Computed values

## Ca4GaSb (space group P4/mmm)
r2SCAN meta-GGA results
density of states within about 0.4 eV of the Fermi energy: 0.386 states/eV per atom

## Cu₂AlGaTe₄ (space group C2)
SevenNet-0 (machine-learned potential) results
cell volume per atom: 28.0 Å3/atom

## Sn₂SiGe₃ (space group P1), point defect Bi(Ge) (site 3 of 6), 1/12 substitution
SevenNet-0 (machine-learned potential) results
energy of substitution: 0.64 eV

## InGa₄N₅ (space group Cm), point defect Al(Ga) (site 3 of 4), 1/12 substitution
DFT-LDA results
remark: doubtful: it includes the strain energy of another functional's geometry
energy of substitution: -1.91 eV

## SrIrZnO₅ (space group C2/c), point defect V(O)[0] (site 2 of 3), cell size N_atoms = 32
r2SCAN meta-GGA results
remark: doubtful
average outward breathing displacement of the defect's nearest neighbours: 0.238 Å
maximum host-atom displacement Δr_max: 0.437 Å

## RhPdIn2 (space group P4/mmm), Sn substituting for In, 1 in 16
r2SCAN meta-GGA results
density of states within about 0.4 eV of the Fermi energy: 0.439 states/eV per atom

## Rh6CoCuGa8 (space group I4/mmm)
DFT (PBEsol) results
density of states within about 0.4 eV of the Fermi energy: 0.438 states/eV per atom
DOS spin polarization near E_F: -0.79 %
largest atomic spin magnetic moment: 0.377 μB
excess enthalpy over a mechanical mixture of P4/mmm Rh₃CoGa₄ and P4/mmm Rh₃CuGa₄: 10.76 meV atom⁻¹

## CoGa₂ (space group I4/mmm)
DFT (PBEsol) results
density of states within about 0.2 eV of the Fermi energy: 0.552 states/eV per atom
G_H: 62.14 GPa
polycrystalline Young's modulus (Hill): 161.0 GPa
C11: 223.3 GPa
C12: 60.05 GPa
C13: 101.6 GPa